According to r2SCAN, a Cr dopant on a Si site in Pd₂Si (No. 189) (the lowest of the inequivalent sites) (remark: not checked against measurements) has a Cr impurity formation energy, referenced to bulk Cr and bulk Si of 2.05 eV.
At the r2SCAN level, amorphous Ru₅₀Zr₅₀ with one added Be atom (relaxed from the largest voids, mean over sites) (remark: not checked against measurements; a learned potential made the glass) shows a heat of solution relative to bulk Be of -0.58 eV.
According to r2SCAN, Mo at an interstitial site in Ni₃Si (No. 221) (remark: not checked against measurements; it pushes an atom of Ni off its site) has a heat of solution of Mo from bulk molybdenum of 4.98 eV.
At the optB86b-vdW on r2SCAN geometries level, a Ge dopant on a Mo site in Mo₂C (No. 60) (remark: not checked against measurements) shows a Ge impurity formation energy, referenced to bulk Ge and bulk Mo of 2.81 eV.
At the optB86b-vdW on r2SCAN geometries level, a Zr dopant on a Mo site in Mo₂N (No. 141) (remark: not checked against measurements; the host's order may not be its lowest; the perfect host can distort, which makes this less sure; may not be converged with the cell's size) shows a Zr impurity formation energy, referenced to bulk Zr and bulk Mo of -1.97 eV.
At the r2SCAN level, La dissolved interstitially in a-SiCN:H with 39% H (charge 0, mean over cells' lowest sites) (remark: not checked against measurements; the glass is a bond-switching model) shows a heat of solution relative to bulk La of -0.39 eV.
According to optB86b-vdW on r2SCAN geometries, an Ir dopant on a W site in WC (No. 187) (remark: not checked against measurements) has an Ir impurity formation energy, referenced to bulk Ir and bulk W of 1.96 eV.
According to r2SCAN, Ni dissolved interstitially in a-SiCN:H with 21% H (charge +1, Fermi level at mid-gap, mean over cells' lowest sites) (remark: not checked against measurements; the glass is a bond-switching model; the guest binds to a flaw of the glass in some cells; the glass settled further in some cells) has a heat of solution relative to bulk Ni of 1.28 eV and an E_sol (ref. free Ni atom) of -3.31 eV.